## magnesium thioaluminate (MgAl2S4) [R-3m, no. 166]
r2SCAN results
total magnetic moment per atom: 0.00 μB per atom

## LuMgPdIn4 [P4/mmm, no. 123]
PBEsol results
room-temperature resistivity: 12.1 μΩ-cm

## Ca2TiO4 [Pbca, no. 61]
PBEsol results
total magnetic moment per atom: 0.00 μB per atom

## Cd2PI [Pmc21]
r2SCAN results
crystallographic density Dx: 4.98 g/cc
E_hull (compound itself excluded from the hull): 5 meV atom⁻¹
cohesive energy per atom: 2.09 eV per atom

## CaAc2Te7 [Cmmm]
r2SCAN+rVV10 results
heat of formation: -1.36 eV per atom

## sodium thioarsenate (Na3AsS4) [Cmc2_1, no. 36]
r2SCAN results
remark: without LO-TO splitting
top zone-centre optical mode: 452 cm⁻¹

## MoO2Cl2·H2O [Pmn2_1, no. 31]
r2SCAN+rVV10 results
frequency of the lowest-lying optical mode: 59 cm⁻¹
highest optical phonon frequency for q → 0 including the nonanalytic term: 3734 cm⁻¹

## copper vanadium selenide (Cu3VSe4) [Pmn2_1, no. 31]
r2SCAN results
high-frequency relative permittivity: 10.19
frequency of the lowest Γ-point optical mode: 38 cm⁻¹
highest optical phonon frequency for q → 0 including the nonanalytic term: 371 cm⁻¹

## KSr3SnSb [Pmc21]
r2SCAN+rVV10 results
cell volume per atom: 37.6 Å³ per atom

## RhO2 [P42/mnm]
r2SCAN results
cell volume per atom: 10.4 Å³ per atom

## ordered Mg0.5Zn0.5O [P4/mmm, no. 123], temperature: 300, carriers: holes, doping: 19
AMSET in r2SCAN results
S (AMSET, p = 10¹⁹ cm⁻³, T = 300 K): 408 uV/K

## KHTe [Amm2, no. 38]
r2SCAN+rVV10 results
cell volume per atom: 30.0 Å³ per atom